First-principles data

At the PBEsol level, InNaRb₂I₂Cl₂ in P2/m (remark: doubtful: the cell and its end members may not have kept one structure) shows an E_mix (ref. Rb₂NaInI₄ and Rb₂NaInCl₄, both P2/m) of 40.66 meV atom⁻¹.